DFT results

HSE06 gives Pb on the Al site (9-fold site) in Al3Cu2La3 (P2_1/m, #11) (1 in every 12 substituted) a DOS within ~0.4 eV of E_F of 0.554 states/eV per atom.